Calculated properties

| Compound | Symmetry | Method | Result |
|---|---|---|---|
| trigonal Br1 Mn2 Sb1 | P-3m1, trigonal | r2SCAN+U+rVV10 | calculated lowest direct bandgap 0.89 eV |
| CaPtO2 | C2/m | HSE06 | calculated lowest direct bandgap 3.83 eV; crystallographic density D_x 8.33 g/cm^3; formation energy ΔE_cp relative to the most competing phases 72 meV per atom |
| orthorhombic Pd1 Po2 Rb2 | Immm, orthorhombic | HSE06 | calculated lowest direct bandgap 1.61 eV; crystallographic density D_x 6.03 g/cm^3; formation energy ΔE_cp relative to the most competing phases -5 meV per atom |
| cubic Cr1 F6 Na1 Tl2 | Fm-3m, cubic | r²SCAN | calculated lowest direct bandgap 3.10 eV |